{"compound": "bare TiN(100)", "system": "reaction RuO4 → RuO3* + O* at a full inhibitor layer of (dimethylamino)dimethyl(octyl)silane (bound by SiMe2(nOct)(NMe2) → SiC12H28N* + ½ H2; 1.1 per nm²), 1.78 nm² cell", "method": "rev-vdW-DF2//r²SCAN+rVV10", "remark": "not checked against measurements; from a constrained structure, not a true saddle; other bonds change too", "TS energy relative to separated reactants [eV]": -7.32, "transition-state destabilization by the inhibitor (positive if raised), inhibited minus uninhibited surface at their respective best sites [eV]": -1.71}
{"compound": "aminated (001) surface of monoclinic HfO2 with bridging NH2 and OH densities of 3.8 and 3.8 nm⁻², respectively", "system": "reaction [C4H9S]* + HfCl4 → Cl* + [C4H9S]HfCl3 at a full inhibitor layer of butanethiol (bound by BuSH + NH2* → C4H9S* + NH3; 3.8 per nm²), less one molecule per cell,, 1.06 nm² cell", "method": "rev-vdW-DF2//r²SCAN+rVV10", "remark": "not checked against measurements; the slab has a lower form", "ΔEr for non-interacting reactants going to non-interacting products [eV]": 0.57}
{"compound": "amorphous SiO2 with 4.1 OH per nm²", "system": "reaction O-H* + Ru(tmm)(CO)3 → O-Ru(CO)3(tmm·H)* (Ru(tmm)(CO)3 = tricarbonyl(trimethylenemethane)ruthenium) at a full inhibitor layer of benzoic acid (bound by PhCOOH + OH* → C7H5O2* + H2O; 3.4 per nm²), less one molecule per cell,, 1.45 nm² cell, gas at 10 Pa", "method": "transition-state theory on optB88-vdW//r²SCAN+rVV10", "remark": "not checked against measurements; one patch of a glass that a learned potential made; the slab has a lower form; with estimated vibrations", "log k (base 10, k in s⁻¹) for the surface reaction from the adsorbed state at 250 °C": -6.1}
{"compound": "bare W(110) surface", "system": "reaction Mo(CO)6 → Mo(CO)5* + CO* at a full inhibitor layer of aniline (bound by aniline → C6H6N* + ½ H2; 2.7 per nm²), 1.48 nm² cell, gas at 10 Pa", "method": "transition-state theory on rev-vdW-DF2//r²SCAN+rVV10", "remark": "not checked against measurements; from a constrained structure, not a true saddle; the top may be a constrained point on the way into the layer; with estimated vibrations", "Arrhenius activation energy of the reaction from the adsorbed state at 250 °C [eV]": 0.50, "log k (base 10, k in s⁻¹) for the surface reaction from the adsorbed state at 250 °C": 5.2, "log10 of the reverse rate constant in s⁻¹ at 250 °C": -4.3, "log10 of the reaction probability per surface collision at 250 °C": -7.5}